Calculations on HfP$_{2}$S$_{6}$ [Fdd2] (+0.5% (001) biaxial strain) with PBEsol yield a volume of 27.3 A^3/atom.
With revTPSS, we obtain for SnIn [R-3m] a formation energy of -0.06 eV atom⁻¹.
With PET-OMAD-S (machine-learned potential), we obtain for Pt$_{2}$Ir$_{2}$Mo$_{3}$W [Pmm2] (+1.2% [010] uniaxial strain) a volume of 14.8 A^3/atom.
With r2SCAN+rVV10, we obtain for half-Heusler CoTiAs a conduction-band effective mass of 2.58 m_0.